Within LDA, PaIn (space group P4/mmm) is found to have a theoretical density of 12.63 g/cm^3, a decomposition energy ΔEd (compound minus competing phases) of 65 meV atom⁻¹ and a total density of states (TDOS) at EF of 1.85 per eV per atom.
In experiments on Rb2S (Fm-3m), the formation enthalpy is -83.2 kcal/mol, or -1.2 eV/atom (298 K). Within r2SCAN, Rb2S (space group Pnma, No. 62) is found to have a formation enthalpy of -1.2 eV per atom.
KPb4Se5 (space group I4/m, No. 87) was studied in r2SCAN, where its transport spin polarization (negative if minority spins dominate) equals 0.00 %, its lowest intraband plasma frequency over all polarization directions equals 1.88 eV, its largest principal value of the plasma frequency tensor equals 2.90 eV, its electron mean free path–resistivity product λρ_0 equals 32.6 10⁻¹⁶ Ω m², its resistivity × electron MFP, best axis equals 22.4 10⁻¹⁶ Ω m² and its ρλ figure of merit along the least favorable axis equals 42.4 10⁻¹⁶ Ω m².
The (10-12) facet of Mg2Mo3O8 (space group P63mc, No. 186) was studied in r2SCAN+U (remark: may be polar), where its γ_surf equals 1.5 J m⁻².
Within LDA, the (001) surface of Ti2NbBi (space group P42/mmc) is found to have a γ_surf of 1.7 J m⁻².
Within an optimally tuned hybrid (PBE-based), LuAlO3 (space group Pnma) is found to have a tuned percentage of short-range HF exchange of 31.4 % and a WF spread Ω for the orbital used to tune the hybrid of 1.06 Å².
Nb4BeC2 (space group Cmcm) was studied in r2SCAN, from the optical spectrum, where its plasma frequency of the conduction electrons equals 3.01 eV.
Y2GeS (space group R-3m) was studied in r2SCAN, where its transport spin polarization (negative if minority spins dominate) equals 0.00 %, its lowest intraband plasma frequency over all polarization directions equals 2.11 eV, its largest principal value of the plasma frequency tensor equals 2.54 eV, its electron mean free path–resistivity product λρ_0 equals 49.5 10⁻¹⁶ Ω m², its resistivity × electron MFP, best axis equals 44.5 10⁻¹⁶ Ω m² and its ρλ figure of merit along the least favorable axis equals 63.6 10⁻¹⁶ Ω m².
Cu3GaS4 (space group I-42m, No. 121) was studied in HSE06, where its theoretical band gap equals 0.0 eV.
Within HSE06, In2MoO6 (space group P42/mnm, No. 136) is found to have an aa component of the lattice thermal conductivity tensor at 300 K (phonon Boltzmann equation, DFT-HSE06) of 5.99 W/(m·K), a κ_lat along the b axis at 300 K from the phonon Boltzmann equation in HSE06 of 5.99 W/(m·K), a lattice thermal conductivity along the c axis at 300 K (BTE, HSE06) of 5.54 W/(m·K), a mean free path above which phonons carry half of the heat at 300 K (Boltzmann transport, HSE06) of 13.3 nm, a κL,avg (300 K, isotopically pure, BTE, HSE06) of 5.89 W/(m·K) and a four-phonon scattering fraction for heat-carrying phonons at 300 K (BTE, HSE06) of 9.9 %.
Within r2SCAN, MnPd2 (space group Pnma, No. 62) is found to have a magnetic moment per atom of 0.0 μB/atom.
The (100) surface of Ag4SbSe5 (space group I4/m) was studied in r2SCAN, where its γ_surf equals 0.4 J m⁻².
Within r2SCAN, SrAg2 (space group Imma, No. 74) is found to have an electrical resistivity of a square nanowire 8 nm wide at 300 K (r2SCAN, with any SOC correction) of 22.6 uOhm cm, a r2SCAN Drude scattering time τ of electrons at 300 K, including any SOC correction of 23.2 fs, a phonon-limited resistivity at 77 K from the Ziman formula (r2SCAN, including any spin-orbit correction) of 2.18 uOhm cm, a ħω_p (r2SCAN, incl. any SOC correction) of 4.56 eV, a r2SCAN phonon-limited temperature coefficient of resistivity α at 300 K with any correction for spin-orbit coupling of 0.342 % per K and a r2SCAN electrical resistivity anisotropy ratio (max/min, including any SOC correction) of 1.65.
Within r2SCAN, AcNiZn2 (space group Pnma, No. 62) is found to have an intermediate-to-maximum principal plasma frequency ratio of 0.85, a solar absorptance αs (flat surface) of 37 %, a light transmittance τv of a layer of thickness 10 nm under daylight illumination of 24 %, a LSPR quality factor −ε′/ε″ (λ = 300 nm) of 0.343, a R(300 nm) of 45 % and a ΔR between polarizations at 300 nm of 6 points.
Ta6GaC4 (space group Cmcm, No. 63) was studied in r2SCAN, where its K0 equals 263 GPa.
Within r2SCAN, the (0001) facet of ReBe2 (space group P63/mmc, No. 194) is found to have a γ_surf of 2.9 J m⁻².